First-principles data

RPA@PBEsol gives Cu3Au-type Ni3Sn (remark: doubtful: it includes the strain energy of another functional's geometry) a ΔEf of -0.19 eV/atom. As measured, Ni3Sn (LT, P63/mmc) has a formation enthalpy of -99.6 kJ/mol, or -0.258 eV/atom (298 K, nominal composition Ni0.74Sn0.26, tin solution calorimetry).
SG4 predicts that Ca2PtRhSi2 (space group P-4m2) ((1,1) superlattice) has a ΔEf of -0.85 eV/atom.
HSE06 gives MnP-type TeZr (space group Pnma) (remark: doubtful: it includes the strain energy of another functional's geometry) a ΔEf of -1.04 eV/atom.
vdW-DF2 gives Pt2Si4TiZr (space group Amm2) ((1,1) superlattice) (remark: doubtful: it includes the strain energy of another functional's geometry) a ΔEf of -0.37 eV/atom.